With r2SCAN, we obtain for LaPd3Al2 (Cmcm) an electrons per atom (filled shells, La 5d) of 1.9, a band centre from the Fermi level (filled shells, La 5d) of -2.47 eV, an electrons per atom (filled shells, La 4f) of 0.2, a band centre from the Fermi level (filled shells, La 4f) of -2.14 eV, an electrons per atom (filled shells, Pd 4d) of 9.3 and a band centre from the Fermi level (filled shells, Pd 4d) of -3.43 eV.
Calculations on SrPd2InGa (P4/nmm) with r2SCAN yield a field gradient Vzz (Sr) of 1.67 ×10²¹ V/m², a field gradient's asymmetry (Sr) of 0.00, a quadrupole coupling size (Sr) of 12.3 MHz, a highest NQR line (Sr) of 2.05 MHz, a field gradient Vzz (In) of -3.47 ×10²¹ V/m² and a field gradient's asymmetry (In) of 0.00.
Calculations on ScTaPd6 (P4/mmm) with r2SCAN yield a colour CIELAB (L*) of 84, a colour CIELAB (a*) of -4, a colour CIELAB (b*) of 1 and a colour CIELAB (C*) of 4.
With r2SCAN shifted to the HSE06 gap, we obtain for KCrO3Cl (P21/c) a refractive index at long wavelengths of 1.86, an electronic permittivity of 3.45, a refractive index at 589 nm of 1.92, a birefringence at long wavelengths of 0.056, a birefringence at 589 nm of 0.060 and a Abbe number of 19.
Calculations on Y2RhPt (Fm-3m) with r2SCAN yield a theoretical band gap with spin-orbit coupling of 0.00 eV.
Calculations on BaIrPd2Ga4 (R-3m) with r2SCAN yield a formation energy of -0.6 eV/atom.
With r2SCAN, we obtain for Mg4AuZn3 (R-3m) a mean Bader charge (Mg) of 1.57 e, a mean Bader charge (Au) of -2.39 e and a mean Bader charge (Zn) of -1.29 e.
Calculations on Ra2PaP3 (C2/m) with r2SCAN+rVV10 yield an energy above hull of 0.0 meV/atom, a cohesive energy of 4.70 eV/atom, a density of 6.84 g/cm³ and a formation energy with spin-orbit coupling of -1.238 eV/atom.
Calculations on SrY2Te4 (Pnma) with r2SCAN+rVV10 yield an electrons per atom (filled shells, Y 4d) of 1.8, an electrons per atom (filled shells, Te 5s) of 1.7, a band centre from the valence band top (filled shells, Te 5s) of -10.50 eV, an electrons per atom (filled shells, Te 5p) of 4.8 and a band centre from the valence band top (filled shells, Te 5p) of -2.08 eV.
Calculations on sodium tetrafluoroaurate (I4/mcm) with r2SCAN shifted to the HSE06 gap yield a refractive index at long wavelengths of 1.63, an electronic permittivity of 2.65, a refractive index at 589 nm of 1.65, a birefringence at long wavelengths of 0.109, a birefringence at 589 nm of 0.118 and a Abbe number of 41.
With r2SCAN, we obtain for MnPd6Cu (Fm-3m) (remark: metallic, and in good metals electrons carry most of the heat) a bulk over shear modulus of 3.37, a longitudinal sound speed of 4.67 km/s, a transverse sound speed of 2.16 km/s, a mean sound speed of 2.43 km/s, a Debye temperature of 296 K and a minimum lattice thermal conductivity of 0.84 W/(m K).
With r2SCAN, we obtain for Zr4AsN2S (P-6m2) a nearest neighbours (Zr–N) of 2.30 Å, a nearest neighbours (Zr–S) of 2.68 Å and a nearest neighbours (Zr–As) of 2.73 Å.
Calculations on CaZnPb (P63mc) with r2SCAN yield a states at the Fermi level of 0.10 per eV per atom.
With r2SCAN+rVV10, we obtain for Rb3AlAs2 (Ibam) a mean Bader charge (Rb) of 0.72 e, a mean Bader charge (Al) of 1.90 e and a mean Bader charge (As) of -2.03 e.
With r2SCAN+rVV10, we obtain for molybdenum ditelluride (C2/m) an elastic constant (C44) of 46.5 GPa, an elastic constant (C55) of 10.5 GPa, an elastic constant (C66) of 19.2 GPa, an elastic constant (C15) of -0.4 GPa, an elastic constant (C25) of 0.1 GPa and an elastic constant (C35) of -26.7 GPa.
Calculations on Pd4AuSn (C2/m) with r2SCAN yield a states at Fermi level with spin-orbit coupling of 0.43 per eV per atom.
Calculations on YZn2 (Imma) with r2SCAN (remark: metallic, and in good metals electrons carry most of the heat) yield a bulk over shear modulus of 1.56, a longitudinal sound speed of 4.67 km/s, a transverse sound speed of 2.74 km/s, a mean sound speed of 3.04 km/s, a Debye temperature of 335 K and a minimum lattice thermal conductivity of 0.77 W/(m K).
With r2SCAN, we obtain for LaFe2In (Pmma) a log moment slope with log volume of 0.60 and a hydrostatic bulk modulus of 66.1 GPa.
Calculations on SrLaCuTeS2 (Cmcm) with r2SCAN+rVV10 yield a gap slope with pressure of 21.9 meV/GPa, a theoretical gap slope with log volume of -0.88 eV, a theoretical least direct gap slope with log volume of -0.88 eV and a hydrostatic bulk modulus of 40.0 GPa.
With r2SCAN, we obtain for Gd2GeO5 (P21/c) a largest spin moment within a sphere of 6.86 μB and a best other order less best altermagnet of -0.2 meV per magnetic atom.
With HSE06, we obtain for Na2CaCeF8 (I-4m2) a theoretical least direct gap of 4.76 eV, a theoretical band gap with spin-orbit coupling of 4.60 eV and a theoretical least direct gap with spin-orbit coupling of 4.62 eV.
Calculations on Tl3InO3 (P21/m) with HSE06 yield a theoretical least direct gap of 1.96 eV, a theoretical band gap with spin-orbit coupling of 1.34 eV and a theoretical least direct gap with spin-orbit coupling of 1.86 eV.
With r2SCAN, we obtain for KO2 (C2/c) a hole mass (along b) of 20 m_e and a hole mass (at 11° from a) of 34 m_e.
With r2SCAN+rVV10, we obtain for La2IBr2 (C2/m) an electrons per atom (filled shells, La 5d) of 2.1, a band centre from the Fermi level (filled shells, La 5d) of -2.73 eV, an electrons per atom (filled shells, La 4f) of 0.2, a band centre from the Fermi level (filled shells, La 4f) of -2.32 eV, an electrons per atom (filled shells, I 5p) of 5.3 and a band centre from the Fermi level (filled shells, I 5p) of -4.30 eV.
Calculations on Cu14AuAs (Amm2) with r2SCAN yield an electrons per atom (filled shells, Cu 3d) of 9.8, a band centre from the Fermi level (filled shells, Cu 3d) of -2.94 eV, an electrons per atom (filled shells, Au 5d) of 9.6, a band centre from the Fermi level (filled shells, Au 5d) of -5.61 eV, an electrons per atom (filled shells, As 4s) of 1.8 and a band centre from the Fermi level (filled shells, As 4s) of -11.61 eV.
Calculations on BaPd3AsP (Cmcm) with r2SCAN yield an absorption of a small sphere in water (400 to 700 nm) of 18 μm²/μm³ and an absorption of a small sphere in water (700 to 1350 nm) of 8.5 μm²/μm³.
Calculations on KFeMo2O8 (P-3m1) with r2SCAN+U yield an elastic constant (C11) of 111 GPa, an elastic constant (C12) of 50.1 GPa, an elastic constant (C13) of 16.1 GPa, an elastic constant (C33) of 40.2 GPa, an elastic constant (C44) of 18.0 GPa and an elastic constant (C14) of 2.1 GPa.
Calculations on Sr2NiIr3Sn4 (P-4m2) with r2SCAN yield a density of 9.65 g/cm³.
Calculations on RbAlBP2O8(OH) (P21/c) with r2SCAN yield a mean Bader charge (Rb) of 0.91 e, a mean Bader charge (Al) of 2.62 e, a mean Bader charge (H) of 0.60 e, a mean Bader charge (B) of 2.45 e, a mean Bader charge (P) of 3.91 e and a mean Bader charge (O) of -1.60 e.
Calculations on SrLaGa4 (Immm) with r2SCAN yield a colour CIELAB (L*) of 71, a colour CIELAB (a*) of 5, a colour CIELAB (b*) of -5 and a colour CIELAB (C*) of 7.
Calculations on ZrNb3C4 (R-3m) with r2SCAN yield a unscreened plasma energy of free electrons of 5.58 eV, a least unscreened plasma energy over polarisations of 5.34 eV, a lowest plasmon of 17.90 eV, a plasmonic quality −ε1/ε2 at 633 nm of 0.10, a sunlight absorbed by an opaque piece of 43 % and a daylight through a 10 nm film of 46 %.
With r2SCAN, we obtain for K3LaBi2O6 (P-3m1) a hole mass (in the ab plane) of 3.1 m_e and a hole mass (along c) of 5.2 m_e.